Compound & Symmetry & Case & Method & Remark & γ$_{surf}$ [J/m^2] \\
\hline
(11-1)-oriented RuSbS surface & P2$_{1}$/c & - & r2SCAN+rVV10 & - & 1.51 \\
CrMoO3 & P2/c & (010) surface & r2SCAN+U & - & 1.78 \\
(0001)-oriented La$_{2}$Li$_{9}$As$_{5}$ surface & P6$_{3}$mc & - & r2SCAN & may be polar & 0.50 \\
(211)-oriented Mn$_{2}$Nb surface & Fd-3m & - & r2SCAN+rVV10 & - & 2.67 \\
(221)-oriented B2 iron monosilicide surface & - & no spin & r2SCAN & - & 2.39 \\
(211)-oriented Ga$_{2}$CuCo surface & Fm-3m & - & r2SCAN & - & 1.19 \\
(111)-oriented half-Heusler InLiGe surface & F-43m & - & r2SCAN & - & 0.71 \\
(310)-oriented Mn$_{4}$B$_{6}$O$_{12}$Te surface & I-43m & - & r2SCAN+U & - & 0.85 \\
(001)-oriented Fe$_{4}$Nb$_{2}$Hf$_{2}$Ge$_{3}$Si$_{4}$ surface & Cmm2 & - & r2SCAN & - & 0.95 \\
Nb2O3 & R-3c & (0001) surface & r2SCAN & - & 0.84 \\
(0001)-oriented TiCoN$_{2}$ surface & P3m1 & - & r2SCAN & - & 1.58 \\
ZrTiMn4 & F-43m & (100) surface & PBEsol & - & 3.12 \\
KBiRe2O6 & Pmn21 & (111) surface & r2SCAN+rVV10 & may be polar & 1.03 \\
(332)-oriented WZr$_{3}$N$_{6}$ surface & Ia-3 & - & r2SCAN & - & 1.33 \\
(0001)-oriented Hg$_{3}$BiSe$_{4}$Br surface & P6$_{3}$mc & another cut & r2SCAN+rVV10 & may be polar & 0.33 \\
(102)-oriented MoTi$_{2}$C$_{3}$ surface & Pnma & - & r2SCAN & - & 1.83 \\
(111)-oriented Ni$_{4}$MnMg surface & F-43m & - & r2SCAN & - & 1.94 \\
P$_{3}$N$_{5}$ (phosphorus(V) nitride) & Pnnm & (100) surface plane & r2SCAN & - & 1.24 \\
(0001)-oriented MgScCF surface & P6$_{3}$mc & - & r2SCAN & may be polar & 0.95 \\
Ta11Te4 & P2/m & (001) surface & r2SCAN & - & 0.04 \\
(10-12)-oriented Fe$_{7}$Nb$_{3}$Zr$_{2}$ surface & P-3m1 & - & PBEsol & - & 2.75 \\
SrAl2Si2 & P-3m1 & (01-11) surface & r2SCAN & - & 0.62 \\
(111)-oriented Nb$_{2}$TaLiN$_{4}$ surface & Pnnm & - & r2SCAN & - & 2.37 \\
(103)-oriented AuPd$_{6}$Fe surface & I4$_{1}$/amd & - & r2SCAN & - & 1.53 \\